First-principles data

The reaction O-H* + Ta(NMe2)5 → O-Ta(NMe2)4* + HNMe2 (first ligand exchange) on OH-terminated amorphous HfO<sub>2</sub> (6.7 OH/nm²) (periodic surface cell, 1.19 nm²) was studied in r2SCAN+rVV10 (remark: one patch of a glass that a learned potential made), where its length of the new Ta-O bond in the product equals 1.92 Å.
The reaction C6H15OSi* + H* → C6H16OSi at a full inhibitor layer of butyl(dimethylamino)dimethylsilane (bound by SiMe2(nBu)(NMe2) + H* → SiC6H15* + C2H7N; 2.1 per nm²) on a-SiO<sub>2</sub> with a surface OH coverage of 4.1 per nm² (simulation cell cross-section 1.45 nm²) was studied in r2SCAN+rVV10 (remark: this method missed its lab check on layers' densities and losses; a higher saddle may lie on the way; an unconfirmed saddle; one patch of a glass that a learned potential made; the saddle covers only part of the step; the slab has a lower form), where its activation barrier equals 2.04 eV.
2H-WS<sub>2</sub> (P63/mmc) with a substitutional As_S density of 5.7×10²⁰ cm⁻³ (1.56% of the S sublattice) (regular array of neutral impurities in a bulk layered crystal clamped at its undoped r2SCAN+rVV10 lattice) was studied in r2SCAN+rVV10 (remark: not checked against measurements), where its mean linear lattice strain if the cell were freed equals -0.070 %, its lattice strain along c if the cell were freed equals -0.571 %, its lattice strain perpendicular to c if the cell were freed equals 0.180 %, its linear lattice strain per dopant density equals -1.23 Å³ and its computed change in the band gap from the dopants' lattice strain alone equals -0.032 eV.
gaseous Ir(PF3)4 (name: tetrakis(trifluorophosphine)iridium) was studied in ωB97X-D3(BJ), where its Ir-P distance (center to ligand) equals 2.200 Å, its smallest P-Ir-P angle equals 98 degrees and its largest P-Ir-P angle equals 136 degrees.
Fluorine displaced off-center from the aluminum lattice site in CuAl [C2/m, no. 12] (Al 4i site having Cu as its 1NN at 2.50 Å, cell setting with β = 125°) was studied in LAK + defect scattering theory (remark: not checked against measurements), where its residual resistivity in the dilute limit (averaged over directions) equals 14.5 μΩ cm per at.%.
An O atom (bonded to 2 In and 1 Zn; to 3 In and 1 Zn without the defect; 2.57 Å from the defect) at an O vacancy holding one H (charge -1; as H on metal; the missing O was bonded to 2 In and 1 Ga; nearest metals Ga at 1.8 Å, In at 2.2 Å, In at 2.4 Å, Ga at 3.4 Å and Zn at 3.5 Å) in amorphous indium gallium zinc oxide with an atomic ratio of In:Ga:Zn = 3:1:2 was studied in HSE06 on r2SCAN geometries (remark: such values missed their lab check; a learned potential made the glass; it may ionize in a larger cell; metals trap two of the electrons, and in HSE06 such forms are almost never as stable as charge +1), where its quadrupole coupling C_Q of ¹⁷O equals 4.80 MHz.
[Ti(OH)(H<sub>2</sub>O)<sub>5</sub>]³⁺ in aqueous solution (S = 0 state in an octahedral environment) was studied in B3LYP-D4/C-PCM with no outer waters, where its O-H bond length of the most positive H equals 0.974 Å, its zero-point energy equals 363.1 kJ/mol and its coordination number of Ti equals 6.
vacant O site in amorphous Ga–Zn oxide (Ga:Zn = 1:1) (sample #4 (162 atoms), Fermi level at the CBM, relative to ½O<sub>2</sub>) was studied in r2SCAN (remark: a learned potential made the glass; not checked against measurements; corrected for the glass's own relaxation), where its formation energy at the most stable site (charge +2) equals 2.73 eV and its formation energy at the most stable site (charge 0) equals 2.96 eV.
Within ωB97X-D3(BJ), the TS for the abstraction SiH<sub>2</sub>Cl<sub>2</sub> + CH<sub>3</sub> → SiHCl<sub>2</sub> + CH<sub>4</sub> in the gas phase (doublet reaction channel) is found to have a Si-H distance (breaking bond) of 1.59 Å, a Si-H Mayer bond order (breaking bond) of 0.71, a C-H distance (forming bond) of 1.58 Å and a C-H Mayer bond order (forming bond) of 0.29.
Within HSE06 on r2SCAN+rVV10 geometries, rocksalt-structured AlN with substitutional In at a cation fraction of 33.3% (zero pressure, one Al<sub>32</sub>In<sub>16</sub>N<sub>48</sub> SQS) (remark: not checked against measurements) is found to have a highest filled level relative to the wurtzite phase's (aligned at the anions) of 0.58 eV and a lowest empty level relative to the wurtzite phase's (aligned at the anions) of 1.14 eV.
nitrogen substituting for oxygen in amorphous indium gallium oxide with In:Ga = 1:5 (O site originally coordinated by three Ga at 1.84, 1.90 and 1.98 Å, Fermi level at the CBM, relative to ½N<sub>2</sub> and ½O<sub>2</sub>) was studied in HISS (remark: a learned potential made the glass; not checked against measurements, and a related check on crystals missed; one site in one model), where its formation energy (charge +1) equals 5.95 eV.
planar-constrained hexagonal h-GaN with 12.5% of the cations replaced by Ca and 12.5% by Si (zero pressure, one Ga<sub>36</sub>Ca<sub>6</sub>Si<sub>6</sub>N<sub>48</sub> SQS) was studied in HSE06 on r2SCAN+rVV10 geometries (remark: not checked against measurements), where its highest filled level relative to the wurtzite phase's (aligned at the anions) equals 0.07 eV and its lowest empty level relative to the wurtzite phase's (aligned at the anions) equals -0.09 eV.
gallium- and tungsten-doped TiO<sub>2</sub> anatase (2 Ga and 1 W in place of titanium in 8 formula units) (relaxed to zero stress, lowest-energy configuration sampled) was studied in HSE06 on r2SCAN+rVV10 geometries (remark: the same calculation in r2SCAN+rVV10 missed its lab check; these methods wrongly put other TiO2 phases below rutile), where its energy relative to the rutile phase equals -52.1 meV per formula unit.
Within r2SCAN, polar orthorhombic (space group No. 29) Hf<sub>0.5</sub>Zr<sub>0.5</sub>O<sub>2</sub> co-substituted with Y (6.25% of cation sites) and Ce (3.12% of cation sites) plus compensating O-site vacancies (1.56% of O sites) (zero pressure, one Zr<sub>15</sub>Hf<sub>14</sub>Y<sub>2</sub>CeO<sub>63</sub> SQS) is found to have a lattice constant a of 5.284 Å, a lattice constant b of 5.080 Å and a lattice constant c of 5.119 Å.
Within RPBE on r2SCAN+rVV10 geometries, one W atom on free-standing monolayer 1H-WSe2 with two Se vacancies, one in each face and as close as they can be (remark: not checked against measurements; assumes that the spin changes freely; leaving the opening costs more) is found to have a barrier to pass through the sheet from where it lands of 2.12 eV.
Within B2GP-PLYP-D3(BJ)//ωB97X-D3(BJ), gaseous Pt(OH)⁻ (singlet, anion of: hydroxoplatinum) is found to have an electronic energy of the triplet relative to the singlet of 0.56 eV.
a parallel bilayer of GaS in AbbA AbbA stacking (site order: bottom to top, uppercase = anion) was studied in r2SCAN+rVV10 (remark: not checked against measurements), where its energy relative to AbbA BccB stacking equals 63.04 meV per unit cell and its interlayer spacing between the facing atomic planes equals 3.817 Å.
Within B2GP-PLYP-D3(BJ)//ωB97X-D3(BJ), gaseous AlH3(OH2) (name: aquatrihydridoaluminium) (remark: not checked against measurements) is found to have a vertical ionization energy of 10.20 eV and an adiabatic ionization energy of 8.97 eV.
Within HSE06, O-vacancy defect near the interface between SiO<sub>2</sub> and Si(001) (0.0 Å into the Si from interface 1, total charge 0, reaction: Si-Si + H2O → Si-OH + H-Si) (remark: one path at one site in one model; the bonds that change differ from those named; may include a change elsewhere in the stack; not checked against measurements) is found to have an energy of the initial state relative to the neutral site alone and H2O in the gas of 0.13 eV, an energy of the transition state relative to the neutral site alone and H2O in the gas of 2.24 eV and an energy of the final state relative to the neutral site alone and H2O in the gas of 0.00 eV.
Within RPBE//rev-vdW-DF2, N<sub>2</sub> adsorbed on the Rh(111) surface precovered with 4.0 × 10^14 NH/cm² (cell cross-section 1.01 nm^2) (remark: the same calculation in rev-vdW-DF2 missed its lab check on clean surfaces) is found to have an adsorption energy (negative if bound) of -0.09 eV and a change in adsorption energy from the clean surface (positive if weaker) of 0.12 eV.
Within transition-state theory on HSE06-D3(BJ)//r2SCAN+rVV10, the reaction Ge-H* + ZnEt2 → Ge-ZnEt* + C2H6 (ligand exchange on a hydrogen-ended surface) on dimerized Ge(100)-(2×1), θ(H) = 1 ML, one H on every dimer atom (periodic surface cell, 1.28 nm²) (remark: not checked against measurements) is found to have a log10 of the rate constant of crossing the barrier in s⁻¹ (from the adsorbed state, 100 °C) of -3.0, a log10 of the rate constant of crossing the barrier in s⁻¹ (from the adsorbed state, 200 °C) of 0.4, a log10 of the rate constant of crossing the barrier in s⁻¹ (from the adsorbed state, 300 °C) of 2.5 and a log10 of the rate constant of crossing the barrier in s⁻¹ (from the adsorbed state, 400 °C) of 4.1.
Within ωB97M-V/SMD//B3LYP-D4 with 12 explicit outer waters, [Ru(C<sub>2</sub>H<sub>8</sub>N<sub>2</sub>)(H<sub>2</sub>O)<sub>4</sub>]3+ + C<sub>2</sub>H<sub>8</sub>N<sub>2</sub> = [Ru(C<sub>2</sub>H<sub>8</sub>N<sub>2</sub>)<sub>2</sub>(H<sub>2</sub>O)<sub>2</sub>]3+ + 2 H<sub>2</sub>O (aqueous) (ligand, in any protonation state: ethylenediamine) (remark: this method missed its lab check; the method's mean absolute error on like measurements is 1.8 log units; a structure keeps a stray imaginary mode) is found to have a log10 of the binding constant at 25 °C of 16.1 and a standard Gibbs energy of reaction at 25 °C of -92.0 kJ/mol.
Within r2SCAN+rVV10, wurtzite Al<sub>0.67</sub>Sc<sub>0.33</sub>N doped with 2.08% B on the cation sites (zero pressure, one Al<sub>31</sub>Sc<sub>16</sub>BN<sub>48</sub> SQS) is found to have a density of 3.389 g/cm³, an effective polar phonon frequency (perpendicular to c) of 613 cm-1 and an effective polar phonon frequency (along c) of 480 cm-1.
Within transition-state theory on r2SCAN+rVV10, the reaction [C2H3O2]* + Mo(cht)(CO)3 → [C2H3O2]Mo(cht)(CO)2* + CO (Mo(cht)(CO)3 = tricarbonyl(cycloheptatriene)molybdenum) at a full inhibitor layer of acetic acid (bound by AcOH → C2H3O2* + ½ H2; 7.4 per nm²), less one molecule per cell, on clean W(110) surface (1.48 nm² slab cell, gas phase at 10 Pa) (remark: not checked against measurements; a lower path may exist; from a constrained structure, not a true saddle; with estimated vibrations) is found to have a log10 of the net rate per site in s⁻¹, ignoring competing reactions (150 °C) of -23.6, a log10 of the net rate per site in s⁻¹, ignoring competing reactions (250 °C) of -20.0 and a log10 of the net rate per site in s⁻¹, ignoring competing reactions (350 °C) of -17.5.